## SrBiO2I in Cmcm
HSE06 hybrid DFT results
formation energy per atom: -1.87 eV per atom

## Y5PdTe4 in #87
r2SCAN meta-GGA results
formation energy per atom: -1.40 eV per atom

## HfNbWN5 in #36
r2SCAN meta-GGA results
formation energy per atom: -1.02 eV per atom

## NaSnP in R3m
r2SCAN meta-GGA results
formation energy per atom: -0.37 eV per atom

## ZrTe3 in #59
r2SCAN+D4 results
formation energy per atom: -0.82 eV per atom

## ullmannite-type IrSbSe
r2SCAN+rVV10 results
formation energy per atom: -0.55 eV per atom

## 2H-CdI2 in #164
r2SCAN meta-GGA results
formation energy per atom: -0.73 eV per atom
measured: formation enthalpy -203 kJ/mol (CdI2 type)

## CuCd4PS3 in #156
HSE06 hybrid DFT results
formation energy per atom: -0.54 eV per atom

## Li2BaMg2Ge2 in #166
r2SCAN meta-GGA results
formation energy per atom: -0.51 eV per atom

## KAgO in I4/mmm
r2SCAN meta-GGA results
formation energy per atom: -0.89 eV per atom

## ScOF in #12
HSE06 hybrid DFT results
formation energy per atom: -3.89 eV per atom

## Co2ZnB2 in #65
r2SCAN+rVV10 results
formation energy per atom: -0.15 eV per atom

## LiReIr4Zn2 in #187, spin-restricted
r2SCAN meta-GGA results
formation energy per atom: -0.21 eV per atom

## SrTi(BO3)2 in #148
HSE06 hybrid DFT results
formation energy per atom: -2.93 eV per atom

## ErCd2Ga2 in #139
r2SCAN meta-GGA results
formation energy per atom: -0.36 eV per atom

## SrTlAs in #62
r2SCAN+rVV10 results
formation energy per atom: -0.81 eV per atom

## LiTl2YCl6 in #225
r2SCAN meta-GGA results
formation energy per atom: -1.96 eV per atom

## Y2MgTlPb2 in Immm, no spin
r2SCAN meta-GGA results
formation energy per atom: -0.49 eV per atom

## Ca2AlSiH2 in #160
r2SCAN+rVV10 results
formation energy per atom: -0.49 eV per atom

## Li2PdAg2 in R-3m
r2SCAN meta-GGA results
formation energy per atom: -0.22 eV per atom

## Li3Cu2In5O10 in #166
r2SCAN meta-GGA results
formation energy per atom: -1.68 eV per atom

## zinc-blende CuBr
r2SCAN+D4 results
formation energy per atom: -0.30 eV per atom
measured: formation enthalpy -104.6 kJ/mol (sphalerite)

## CsCaH3 in #194
r2SCAN meta-GGA results
formation energy per atom: -0.41 eV per atom

## ThBiSb in #62
r2SCAN meta-GGA results
formation energy per atom: -0.80 eV per atom

## tetragonal double perovskite Sr2GaSbO6
r2SCAN meta-GGA results
formation energy per atom: -2.47 eV per atom

## YNi2Ge2 in #139
r2SCAN+rVV10 results
formation energy per atom: -0.73 eV per atom

## Cs3AuO in #161
r2SCAN+rVV10 results
formation energy per atom: -0.80 eV per atom

## LaB2C6 in #191
r2SCAN meta-GGA results
formation energy per atom: -0.25 eV per atom

## ThCdGe in I4/mmm
r2SCAN meta-GGA results
formation energy per atom: -0.54 eV per atom

## Ac2NiPd in #38
r2SCAN meta-GGA results
formation energy per atom: -0.49 eV per atom

## SrTh2N2F4 in #139
r2SCAN+rVV10 results
formation energy per atom: -3.54 eV per atom

## CaI2·H2O in #44
r2SCAN+rVV10 results
formation energy per atom: -1.45 eV per atom